First-principles data

Al2AsSb in R3m, -2.4% biaxial strain in the (0001) plane / GW (G0W0@PBE) / calculated min. direct gap 1.344 eV
HfO6Sr2Ta in C2/m / vdW-DF-C09 / D(E) averaged from about 0.2 eV below to about 0.2 eV above EF 0.207 states/eV per atom
Mg3CdS4 in P-43m, -3% biaxial strain in the (111) plane / PBEsol / total (electronic + ionic) dielectric constant 7.1
AsBa2O6Ta in Pmm2 / PBEsol / V/N 14.1 Å³/atom
PdAu2Cu in P3m1, at 8 GPa / PBE / D(E) averaged from about 0.2 eV below to about 0.2 eV above EF 0.414 states/eV per atom
AgAuZn2 in P4/mmm / PBEsol / electronic DOS g(EF) 0.232 states/eV per atom / average Fermi velocity 14.11 10⁵ m/s
Al2N5Sc3 in I4/mmm, +1.12% shear strain between [110] and [001] / PBEsol / calculated min. direct gap 0.179 eV
SnSiO4 in P2 / SevenNet-0+D3(BJ) (machine-learned potential) (remark: without LO-TO splitting) / top zone-centre optical mode 1035 1/cm
Mo2SSe3, freestanding sheet, +3% uniaxial strain along a shortest lattice vector / GFN1-xTB (tight binding) / strain energy 6.275 meV per atom / uniaxial membrane stress (negative in compression) 2.009 N/m
O4SiZr in F-43m, -1.5% biaxial strain in the (110) plane, other dimensions held / PBEsol / calculated min. direct gap 5.051 eV
Mo2SSeTe2 in P3m1, +0.75% biaxial strain in the (0001) plane / SevenNet-0+D3(BJ) (machine-learned potential) / V/N 21.7 Å³/atom
TiW in Pm-3m, -1% biaxial strain in the (001) plane / PBE / lowest optical phonon frequency at Γ (imaginary shown as negative) 240.0 1/cm
ZrTi3NbN5 in I4mm, +2.4% biaxial strain in the (001) plane, other dimensions held / r2SCAN / D(E) averaged from about 0.2 eV below to about 0.2 eV above EF 0.423 states/eV per atom / strain energy 24.75 meV per atom / mean in-plane stress σ∥ (positive = tensile) 15.16 GPa
α-BeCl2, +4.5% uniaxial strain along [001] / r2SCAN+D3(BJ) / maximum distance from Be to its first-shell neighbors 2.044 angstrom / average lateral strain -0.657 %
Ge3P8Si3 in P-6 / PET-OMat-S (machine-learned potential) / Voigt–Reuss–Hill shear modulus 23.45 GPa / VRH-averaged elastic modulus E 62.16 GPa / c11 85.90 GPa / c12 50.31 GPa / c13 41.19 GPa / c33 96.52 GPa
As3In4P in Cmm2, +3.6% biaxial strain in the (100) plane, other dimensions held / PBE / lowest optical phonon frequency at Γ (imaginary shown as negative) 51.36 1/cm
HfO7Sr3Zr in I4mm, on the lattice of Sr3HfTiO7 / PBEsol / conduction-band effective mass 0.49 m_e
AlGaNP in P3m1, +0.8% biaxial strain in the (0001) plane / PBE / strain energy 1.362 meV per atom / mean in-plane stress σ∥ (positive = tensile) 1.726 GPa
CsO7Pb2RbSn2 in P3, +3% uniaxial strain along [1-100] / PET-MAD-S 1.6 (machine-learned potential) / V/N 22.3 Å³/atom
Mo3S8W in P-6m2, +0.75% uniaxial strain along [11-20] / PBE+D3(BJ) / average lateral strain -0.136 %
MoSe4W, freestanding sheet, +3% biaxial strain in its plane / GLLB-SC (remark: doubtful) / directional harmonic mean hole mass ⟨1/mh*⟩⁻¹ 1.934 m_e
Al4SSe2Te in R3m / PBE+D3(BJ) / density 3.519 g cm⁻³ / nearest-neighbor distance averaged over all atoms 2.472 angstrom / a 3.772 angstrom / c 48.89 angstrom / mean distance between the aluminum site and the 4 closest atoms 2.498 angstrom
In2STe in P4/mbm / PET-MAD-S 1.6 (machine-learned potential) / enthalpy of formation -0.49 eV per atom
Si5C4Ge in Imm2 / PBEsol / enthalpy of formation -0.01 eV per atom